Calculated properties

AsHgKRa (F-43m) was studied in r²SCAN+rVV10, where its ΔHf equals -0.72 eV atom⁻¹.
Cs2ORb4 (I4/mmm) was studied in a learned potential, on a structure that the potential relaxed and DFT didn't, where its mean atomic volume of the structure optimised with a machine-learned potential and not with DFT equals 66.86 Å³/atom, its formation energy from a machine-learning potential on its own relaxed structure without DFT relaxation equals -0.447 eV atom⁻¹ and its ML-potential decomposition energy (negative if stable, structure relaxed by the potential and not by DFT) equals 49 meV atom⁻¹.
Within HSE06, ZnAl4P4S (P3m1) is found to have an electron Fermi-surface complexity factor calculated with the HSE06 hybrid functional of 8.2, a HSE06 conduction-band effective mass in the light-mass direction of 0.26 m_e, a min[E_CB2(k) − E_CB1(k)] for k near the CBM (HSE06) of 0.28 eV, an assured n-type complexity factor calculated with the HSE06 hybrid functional of 8.2, an assured electron DOS mass mde calculated with the HSE06 hybrid functional of 1.58 m_e and a min[E_CB2(k) − E_CB1(k)] for k near the CBM (HSE06, up to 5 eV) of 0.28 eV.
A (301)-oriented surface of SbSn2 (I41/amd) was studied in r²SCAN+rVV10, where its E_vac − EF equals 4.22 eV.
BeGe4O9 (C2/m) was studied in HSE06, where its magnetic moment equals 0.00 μ_B/atom.
Mg5In2Ga (I4/mcm) was studied in LDA, where its ΔHf equals -0.11 eV atom⁻¹.
Within r2SCAN, AcTaO4 (P21/c) is found to have a cell volume per atom of 15.6 Å³/atom.
Within r2SCAN, Al4Ga2NaNi (P4/mmm) is found to have an electrical resistivity due to phonon scattering at 300 K along the least resistive direction of 8.83 micro-ohm cm, a ρ_max/ρ_min over crystal directions of 2.01, a Ziman resistivity ρe-ph at T = 77 K (r²SCAN) of 1.30 micro-ohm cm, a phonon-limited temperature coefficient of resistivity α (r2SCAN, 300 K) of 0.385 % per K, a Drude mean free time of electrons at 300 K from the r2SCAN functional of 13.6 fs and a plasma energy ħω_p (r2SCAN) of 5.83 eV.